First-principles data

Task: estimate the TASK on r²SCAN geometries result for Pmc2₁ MgZnO2 with an Mo-for-Mg substitution level of 3.12% (6.6×10²⁰ cm⁻³) (ordered alloy, periodic array of neutral dopants, at the undoped r2SCAN lattice, site symmetry 1, no spin-orbit coupling) (remark: not checked against measurements; another form is close in energy, and other methods may prefer it; dopant states pin the Fermi level, so the carrier count is an estimate).
Answer: band center of the lowest majority-spin Mo d-derived CB state above the valence-band maximum 4.23 eV, lower band edge of the lowest majority-channel Mo d resonance in the conduction band with respect to the VBM 4.22 eV, upper edge of the lowest majority-spin Mo d band in the conduction band, above the VBM 4.24 eV, degree of filling of the lowest majority-spin molybdenum d impurity level in the conduction band 34 % and Mo character of the lowest majority spin Mo d-derived conduction-band level 69 %

Q: What does TASK on r²SCAN geometries give for orthorhombic Pmc2₁ MgZnO2 with Mo at 2.6×10²¹ cm⁻³ on 12.5% of Mg sites (ordered alloy, periodic array of neutral dopants, at the undoped r2SCAN lattice, site symmetry 1, no spin-orbit coupling) (remark: not checked against measurements; the host is distorted throughout the cell; another form is close in energy, and other methods may prefer it)?
A: The band center of the lowest majority-spin Mo d-derived CB state above the valence-band maximum is 4.30 eV, the lower band edge of the lowest majority-channel Mo d resonance in the conduction band with respect to the VBM is 4.18 eV, the upper edge of the lowest majority-spin Mo d band in the conduction band, above the VBM is 4.35 eV, the degree of filling of the lowest majority-spin molybdenum d impurity level in the conduction band is 0.0 % and the Mo character of the lowest majority spin Mo d-derived conduction-band level is 68 %.